With r2SCAN meta-GGA, we obtain for HfPtSn2S8 in C2/m a ⟨d⟩ from the Pt site to its 6 NNs of 2.413 Å. Calculations on Sr2CaPt3Si6 in C2/m with r2SCAN meta-GGA yield a ⟨d⟩ from the Pt site to its 6 NNs of 2.474 Å.